Simulation summary

We ran PBEsol on an orthorhombic AuCZr2(001) slab in Cmcm (4.7 Å film) and found that its surface energy per unit area is 1.7 J/m².
When a rhombohedral Cd4NaP3(11-20) slab in R-3m (6.5 Å film) is calculated with r2SCAN+D3(BJ)+SOC (remark: doubtful: it includes the strain energy of another functional's geometry), the surface energy per unit area is 0.8 J/m².
When the (10-11) surface of hcp Sn in P63/mmc (10.2 Å film) is calculated with HSE03+SOC (remark: doubtful: it includes the strain energy of another functional's geometry), the surface energy per unit area is 0.3 J/m². In the lab, Sn (I41/amd) shows a mean surface energy of 0.685 J/m² (in Sn vapour, wire stretching).
When a monoclinic AgSnTe3Y(010) slab in P2_1/m (8.5 Å film) is calculated with LDA (remark: doubtful: it includes the strain energy of another functional's geometry), the surface energy per unit area is 0.5 J/m².
When an orthorhombic Al2InP2Sb(010) slab in Imm2 (12.4 Å film) is calculated with PBEsol+D3(BJ) (remark: doubtful: it includes the strain energy of another functional's geometry), the surface energy per unit area is 1.0 J/m².
When the (11-20) surface of Mn4AuC2As in P-6m2 (5.9 Å film) is calculated with PBEsol, the surface energy per unit area is 2.0 J/m².
We ran r²SCAN on a tetragonal Ba4LaMg5(110) slab in P4/mmm (5.9 Å film) and found that its surface energy per unit area is 0.5 J/m².
We ran MACE-MPA-0 (machine-learned potential) on a hexagonal Al3Nb2Ru(10-10) slab in P6_3/mmc (8.9 Å film) and found that its surface energy per unit area is 1.8 J/m².
We ran LDA on a trigonal Al2Cu4Zn3(10-10) slab in P-3m1 (3.6 Å film) (remark: doubtful: it includes the strain energy of another functional's geometry) and found that its surface energy per unit area is 1.6 J/m².
When a trigonal HgMg2Te4Zn(11-20) slab in P3m1 (11.2 Å film) is calculated with PBEsol, the surface energy per unit area is 0.2 J/m².
When a (100) slab of tetragonal dirubidium chromium tetrachloride (Rb2CrCl4) in I4/mmm (12.4 Å film) is calculated with r2SCAN+rVV10 (remark: doubtful: it includes the strain energy of another functional's geometry), the surface energy per unit area is 0.3 J/m².
When the (100) surface of TaNb6Mo2 in C2/m (14.6 Å film) is calculated with SevenNet-0 (machine-learned potential), the surface energy per unit area is 2.7 J/m².
We ran r2SCAN+SOC on an orthorhombic Ir5V(100) slab in Cmmm (7.6 Å film) (remark: doubtful: it includes the strain energy of another functional's geometry) and found that its surface energy per unit area is 3.3 J/m².
When a monoclinic Ag8Sn3(100) slab in C2/m (9.1 Å film) is calculated with HISS (remark: doubtful: it includes the strain energy of another functional's geometry), the surface energy per unit area is 0.8 J/m².
We ran r²SCAN on an orthorhombic Sc3Si(100) slab in Pnma (10.7 Å film) and found that its surface energy per unit area is 1.6 J/m².
We ran LDA on the (100) surface of BeCu2Br4 in I-42m (5.6 Å film) (remark: doubtful: it includes the strain energy of another functional's geometry) and found that its surface energy per unit area is 0.2 J/m².